crystal & symmetry & case & functional & remark & result \\
\hline
3R-TaSe2 & R3m & - & rev-vdW-DF2 & without LO-TO splitting & maximum zone-center phonon frequency (no LO-TO splitting) 246 cm⁻¹ \\
Ba4CaTe5 & I4/mmm & +2.4% biaxial strain in the (110) plane, other dimensions held & DFT (PBEsol) & - & E(ε) − E(0) 11.71 meV/atom; avg. in-plane stress (+ = tension) 1.822 GPa \\
Ti$_3$Sn & Pm-3m, no. 221 & - & WC & - & density of states within about 0.2 eV of the Fermi energy 1.498 states/eV per atom \\
CrFeB$_2$ & Amm2, no. 38 & - & SCAN & doubtful: it includes the strain energy of another functional's geometry & ΔH$_f$ -0.41 eV/atom \\
FePt$_2$Hg & P4/mmm, no. 123 & constrained to the FePt$_2$Zn lattice & r2SCAN meta-GGA & without LO-TO splitting & maximum zone-center phonon frequency (no LO-TO splitting) 307 cm⁻¹ \\
TiVC$_2$ & P4/mmm, no. 123 & - & DFT (PBEsol) & - & bulk modulus K 295 GPa \\
WRuCo$_2$ & I-4m2, no. 119 & - & HSE12s & doubtful & softest optical mode frequency at q = 0 (negative if unstable) 141.9 cm⁻¹ \\
GaAlBNAs$_2$ & Cm, no. 8 & - & N12 & - & density of states within about 0.4 eV of the Fermi energy 0.073 states/eV per atom \\